| Compound | Case | Functional | Remark | Result |
|---|---|---|---|---|
| 4H polytype of SiC (P6₃mc) with magnesium substituted for 6.25% of its carbon atoms (3.0×10²¹ dopants per cm³) | periodic array of neutral dopants, site beside 4 Si (quasi-cubic), at the undoped r2SCAN lattice, site symmetry 1, no spin-orbit coupling | TASK on r2SCAN geometries | not checked against measurements; the structure may be peculiar to so small a cell; another form is close in energy, and other methods may prefer it | theoretical mean energy of the second-lowest impurity band in the gap (above the valence band edge) 2.48 eV; theoretical bottom of the second-lowest impurity band in the gap (above the valence band edge) 2.25 eV; theoretical top of the second-lowest impurity band in the gap (above the valence band edge) 2.66 eV; filling of the second-lowest impurity band in the gap 100 %; share on Mg of the second-lowest impurity band in the gap 5 %; share on Mg's neighbors of the second-lowest impurity band in the gap 43 % |
| Ia-3 phase of In2O3 with selenium incorporated at 3.12% of its indium sites (9.5×10²⁰ dopants per cm³) | periodic array of neutral dopants, site beside 6 O, at the undoped r2SCAN lattice, site symmetry 1, no spin-orbit coupling | HSE06 on r2SCAN geometries | not checked against measurements; another form is close in energy, and other methods may prefer it | theoretical mean energy of the second-lowest impurity band in the gap (above the valence band edge) 0.55 eV; theoretical bottom of the second-lowest impurity band in the gap (above the valence band edge) 0.41 eV; theoretical top of the second-lowest impurity band in the gap (above the valence band edge) 0.56 eV; filling of the second-lowest impurity band in the gap 100 %; share on Se of the second-lowest impurity band in the gap 17 %; share on Se's neighbors of the second-lowest impurity band in the gap 62 % |